{"formula": "Y2In3Al3", "sg": "Pmmm", "xc": "DFT (r2SCAN)", "absorption of a small sphere in water (400 to 700 nm) [μm²/μm³]": 10, "absorption of a small sphere in water (700 to 1350 nm) [μm²/μm³]": 4.1}
{"formula": "Ca2ScGaO", "sg": "P4/mmm", "xc": "DFT (r2SCAN)", "absorption of a small sphere in water (400 to 700 nm) [μm²/μm³]": 21, "absorption of a small sphere in water (700 to 1350 nm) [μm²/μm³]": 4.7}
{"formula": "Hf2Ni7", "sg": "C2/m", "xc": "DFT (r2SCAN)", "absorption of a small sphere in water (400 to 700 nm) [μm²/μm³]": 15, "absorption of a small sphere in water (700 to 1350 nm) [μm²/μm³]": 3.8}
{"formula": "Ca₃Cu₂Ga₄", "sg": "C2/m", "xc": "DFT (r2SCAN)", "absorption of a small sphere in water (400 to 700 nm) [μm²/μm³]": 21, "absorption of a small sphere in water (700 to 1350 nm) [μm²/μm³]": 5.2}
{"formula": "ordered RhSb₀.₅As₀.₅", "sg": "P2₁/m", "xc": "DFT (r2SCAN)", "absorption of a small sphere in water (400 to 700 nm) [μm²/μm³]": 13, "absorption of a small sphere in water (700 to 1350 nm) [μm²/μm³]": 4.9}
{"formula": "Pd₂Cu", "sg": "P6₃/mmc", "xc": "DFT (r2SCAN)", "absorption of a small sphere in water (400 to 700 nm) [μm²/μm³]": 17, "absorption of a small sphere in water (700 to 1350 nm) [μm²/μm³]": 4.3}
{"formula": "La2RhP", "sg": "Amm2", "xc": "DFT (r2SCAN)", "absorption of a small sphere in water (400 to 700 nm) [μm²/μm³]": 14, "absorption of a small sphere in water (700 to 1350 nm) [μm²/μm³]": 5.2}
{"formula": "VWB2", "sg": "Pmc21", "xc": "DFT (r2SCAN)", "absorption of a small sphere in water (400 to 700 nm) [μm²/μm³]": 15, "absorption of a small sphere in water (700 to 1350 nm) [μm²/μm³]": 5.3}
{"formula": "Hf2MoAl", "sg": "Fm-3m", "xc": "DFT (r2SCAN)", "absorption of a small sphere in water (400 to 700 nm) [μm²/μm³]": 10, "absorption of a small sphere in water (700 to 1350 nm) [μm²/μm³]": 3.3}
{"formula": "BaMg4Sn8", "sg": "I4/mmm", "xc": "DFT (r2SCAN)", "absorption of a small sphere in water (400 to 700 nm) [μm²/μm³]": 9.6, "absorption of a small sphere in water (700 to 1350 nm) [μm²/μm³]": 2.5}
{"formula": "SrRh₄Ga₆", "sg": "P-6m2", "xc": "DFT (r2SCAN)", "absorption of a small sphere in water (400 to 700 nm) [μm²/μm³]": 19, "absorption of a small sphere in water (700 to 1350 nm) [μm²/μm³]": 3.9}
{"formula": "Sr₂Rh₄InAs₃", "sg": "P-4m2", "xc": "DFT (r2SCAN)", "absorption of a small sphere in water (400 to 700 nm) [μm²/μm³]": 25, "absorption of a small sphere in water (700 to 1350 nm) [μm²/μm³]": 5.8}
{"formula": "Y₃Mg₃Pd₂Zn", "sg": "P-62m", "xc": "DFT (r2SCAN)", "absorption of a small sphere in water (400 to 700 nm) [μm²/μm³]": 22, "absorption of a small sphere in water (700 to 1350 nm) [μm²/μm³]": 5.3}
{"formula": "Mg3Zr2In3", "sg": "Pmmm", "xc": "DFT (r2SCAN)", "absorption of a small sphere in water (400 to 700 nm) [μm²/μm³]": 15, "absorption of a small sphere in water (700 to 1350 nm) [μm²/μm³]": 5.1}
{"formula": "ZrNbMo", "sg": "I4mm", "xc": "DFT (r2SCAN)", "absorption of a small sphere in water (400 to 700 nm) [μm²/μm³]": 10, "absorption of a small sphere in water (700 to 1350 nm) [μm²/μm³]": 4.8}
{"formula": "ZrTi₂Co", "sg": "Cmcm", "xc": "DFT (r2SCAN)", "absorption of a small sphere in water (400 to 700 nm) [μm²/μm³]": 11, "absorption of a small sphere in water (700 to 1350 nm) [μm²/μm³]": 3.9}
{"formula": "Ti₃CuAl₂N", "sg": "Fd-3m", "xc": "DFT (r2SCAN)", "absorption of a small sphere in water (400 to 700 nm) [μm²/μm³]": 15, "absorption of a small sphere in water (700 to 1350 nm) [μm²/μm³]": 4.8}
{"formula": "Ca₄ZnIn₂", "sg": "R-3m", "xc": "DFT (r2SCAN)", "absorption of a small sphere in water (400 to 700 nm) [μm²/μm³]": 27, "absorption of a small sphere in water (700 to 1350 nm) [μm²/μm³]": 7.7}
{"formula": "Zr4Ru7Ge6", "sg": "Im-3m", "xc": "DFT (r2SCAN)", "absorption of a small sphere in water (400 to 700 nm) [μm²/μm³]": 8.4, "absorption of a small sphere in water (700 to 1350 nm) [μm²/μm³]": 2.8}
{"formula": "vanadium(IV) sulfide", "sg": "R-3m", "xc": "r2SCAN+rVV10", "absorption of a small sphere in water (400 to 700 nm) [μm²/μm³]": 16, "absorption of a small sphere in water (700 to 1350 nm) [μm²/μm³]": 5.1}
{"formula": "Nb₃Au", "sg": "P4/mmm", "xc": "DFT (r2SCAN)", "absorption of a small sphere in water (400 to 700 nm) [μm²/μm³]": 12, "absorption of a small sphere in water (700 to 1350 nm) [μm²/μm³]": 3.7}
{"formula": "Mg₂Ni₃Ir", "sg": "P6₃/mmc", "xc": "DFT (r2SCAN)", "absorption of a small sphere in water (400 to 700 nm) [μm²/μm³]": 15, "absorption of a small sphere in water (700 to 1350 nm) [μm²/μm³]": 4.0}
{"formula": "Mg₂Ni₃As", "sg": "P6₃/mmc", "xc": "DFT (r2SCAN)", "absorption of a small sphere in water (400 to 700 nm) [μm²/μm³]": 16, "absorption of a small sphere in water (700 to 1350 nm) [μm²/μm³]": 5.7}
{"formula": "YRhAg₂", "sg": "P4/mmm", "xc": "DFT (r2SCAN)", "absorption of a small sphere in water (400 to 700 nm) [μm²/μm³]": 13, "absorption of a small sphere in water (700 to 1350 nm) [μm²/μm³]": 3.1}
{"formula": "KInH", "sg": "R-3m", "xc": "r2SCAN+rVV10", "absorption of a small sphere in water (400 to 700 nm) [μm²/μm³]": 16, "absorption of a small sphere in water (700 to 1350 nm) [μm²/μm³]": 3.4}
{"formula": "LiRhPdIn", "sg": "F-43m", "xc": "DFT (r2SCAN)", "absorption of a small sphere in water (400 to 700 nm) [μm²/μm³]": 20, "absorption of a small sphere in water (700 to 1350 nm) [μm²/μm³]": 5.5}
{"formula": "CaAc2TlN", "sg": "P4/mmm", "xc": "r2SCAN+rVV10", "absorption of a small sphere in water (400 to 700 nm) [μm²/μm³]": 17, "absorption of a small sphere in water (700 to 1350 nm) [μm²/μm³]": 5.7}
{"formula": "PdRhIrS₄", "sg": "Imma", "xc": "DFT (r2SCAN)", "absorption of a small sphere in water (400 to 700 nm) [μm²/μm³]": 13, "absorption of a small sphere in water (700 to 1350 nm) [μm²/μm³]": 8.8}
{"formula": "PuOs₂", "sg": "P6₃/mmc", "xc": "DFT (r2SCAN)", "absorption of a small sphere in water (400 to 700 nm) [μm²/μm³]": 9.9, "absorption of a small sphere in water (700 to 1350 nm) [μm²/μm³]": 2.8}
{"formula": "Mg₃In₄Sn", "sg": "C2/m", "xc": "DFT (r2SCAN)", "absorption of a small sphere in water (400 to 700 nm) [μm²/μm³]": 5.0, "absorption of a small sphere in water (700 to 1350 nm) [μm²/μm³]": 1.5}
{"formula": "Ru₃Rh", "sg": "P6₃/mmc", "xc": "DFT (r2SCAN)", "absorption of a small sphere in water (400 to 700 nm) [μm²/μm³]": 5.4, "absorption of a small sphere in water (700 to 1350 nm) [μm²/μm³]": 2.6}
{"formula": "LaY₂InN", "sg": "P4/mmm", "xc": "DFT (r2SCAN)", "absorption of a small sphere in water (400 to 700 nm) [μm²/μm³]": 19, "absorption of a small sphere in water (700 to 1350 nm) [μm²/μm³]": 3.4}